r2SCAN with HSE06 band edges run on Zn4SeS3 [P-43m], Ge on Zn's site, an ordered alloy, with the pure elements as reservoirs (remark: not checked against measurements) finished: formation energy with Fermi level in mid gap = 2.60 eV, most stable charge with Fermi level in mid gap = 0.00 e
r2SCAN+rVV10 with HSE06 band edges run on 2H-molybdenum(IV) telluride, manganese in an interstitial position (Mn_i), using elemental reference phases for the atomic chemical potentials (remark: a lower state may be missing; not checked against measurements) finished: formation energy with Fermi level in mid gap = 0.88 eV, most stable charge with Fermi level in mid gap = 0.00 e